{"formula": "Al,Ge-codoped m-HfO2 (P21/c), 12.5% Al and 6.25% Ge per cation site, compensating V_O on 3.12% of O sites", "case": "zero stress, one Hf26Al4Ge2O62 special quasirandom structure (SQS)", "xc": "HSE06", "remark": "not checked against measurements", "pseudocubic short-axis length [Å]": 5.093, "pseudocubic lattice parameter bpc, with apc ≤ bpc ≤ cpc [Å]": 5.095, "largest pseudocubic lattice parameter [Å]": 5.277}
{"formula": "the reaction Rh(CH3)(PF3)2* → Rh(PF3)2* + CH3* on Al/Rh-terminated RhAl(110)", "xc": "optB88-vdW//rev-vdW-DF2", "remark": "this method puts whole depositions too far uphill", "ΔEr (each adsorbed species calculated separately) [eV]": -0.54}